DFT results

[vdW-DF2] NiCo2Rb2S4 (space group Fmmm), Ni(Co)^{0}, 36-atom supercell, referenced to the pure elements (remark: doubtful: it includes the strain energy of another functional's geometry): formation energy E_f = -0.09 eV
[r²SCAN+D3(BJ)] WSSe (space group Pnma) (remark: doubtful): average electron effective mass = 0.53 m0
[r²SCAN+SOC] Al5Rh4Ta (space group P4/mmm), (110) surface plane, 8.3 Å thick (remark: doubtful: it includes the strain energy of another functional's geometry): E_surf = 2.08 J m-2
[PBEsol] ScYTe4 (space group C2/c): average volume per atom = 27.6 Å3/atom